crystal	system	theory	remark	result
InGaZnO$_{4}$ in a low-density amorphous state at 5.24 g/cm³	O atom (bonded to 2 In and 1 Zn; 1.68 Å from the defect) at interstitial H (charge +1; as a hydroxyl; nearest metals Ga at 2.5 Å, Zn at 2.5 Å, Zn at 2.9 Å, In at 3.1 Å and In at 3.4 Å)	LAK on r2SCAN geometries	such values missed their lab check; a learned potential made the glass	quadrupole coupling C_Q of ¹⁷O 1.47 MHz
amorphous indium gallium oxide with an atomic In:Ga ratio of 1:5	O atom (bonded to 1 In and 2 Ga; 2.79 Å from the defect) at interstitial H (charge -1; as H on metal; nearest metals Ga at 1.6 Å, Ga at 2.0 Å, Ga at 2.4 Å, In at 3.1 Å and Ga at 3.2 Å)	LAK on r2SCAN geometries	such values missed their lab check; a learned potential made the glass; usually not the lowest form at this charge; the sign means little, as η is near 1	quadrupole coupling C_Q of ¹⁷O 4.74 MHz
amorphous InGaZnO_x (In/Ga/Zn molar ratio 1/1/4)	O atom (bonded to 1 Ga and 2 Zn; 3.15 Å from the defect) at an O vacancy holding one H (charge -1; as H on metal; the missing O was bonded to 1 In and 3 Zn; nearest metals Ga at 1.5 Å, In at 1.8 Å, Zn at 2.5 Å, Zn at 2.6 Å and Zn at 3.3 Å)	LAK on r2SCAN geometries	such values missed their lab check; a learned potential made the glass; metals trap two of the electrons, and in HSE06 such forms are almost never as stable as charge +1	quadrupole coupling C_Q of ¹⁷O 4.67 MHz
amorphous In-Ga oxide (In:Ga = 3:1)	O atom (bonded to 4 In; 2.79 Å from the defect) at interstitial H (charge -1; as H on metal; nearest metals In at 1.9 Å, In at 2.0 Å, Ga at 2.8 Å, Ga at 3.2 Å and In at 3.4 Å)	r²SCAN	such values missed their lab check; a learned potential made the glass; usually not the lowest form at this charge	quadrupole coupling C_Q of ¹⁷O -1.95 MHz; field-gradient asymmetry η 0.72
amorphous indium zinc oxide with an atomic In:Zn ratio of 2:1	O atom (bonded to 2 In and 2 Zn; 2.78 Å from the defect) at interstitial H (charge -1; as a hydroxyl; nearest metals Zn at 2.2 Å, In at 2.6 Å, Zn at 2.9 Å, In at 3.1 Å and In at 3.1 Å)	LAK on r2SCAN geometries	such values missed their lab check; a learned potential made the glass; the structure isn't a minimum in HSE06; it may ionize in a larger cell; metals trap two of the electrons, and in HSE06 such forms are almost never as stable as charge +1; includes a lasting rearrangement of the glass; the sign means little, as η is near 1	quadrupole coupling C_Q of ¹⁷O 1.36 MHz